With HSE06-D3(BJ)//r²SCAN+rVV10 with a CCSD(T) cluster correction, we obtain for the reaction O-H* + O-Sn(OH)3* → (O)2Sn(OH)2* + H2O (condensation; following O-H* + SnCl4 → O-SnCl3* + HCl and then O-SnCl3* + H2O → O-SnCl2(OH)* + HCl and then O-SnCl2(OH)* + H2O → O-SnCl(OH)2* + HCl and then O-SnCl(OH)2* + H2O → O-Sn(OH)3* + HCl; the grafted Sn is bonded to one O and one OH of the surface) on amorphous SiO2 with 4.1 OH per nm² (1.45 nm² cell) (remark: not checked against measurements; one patch of a glass that a learned potential made) an E(separated products) − E(initial state) of 0.44 eV, a surface reaction energy before desorption of the gaseous product of -0.35 eV and a desorption energy E_des of the gaseous product of 0.79 eV.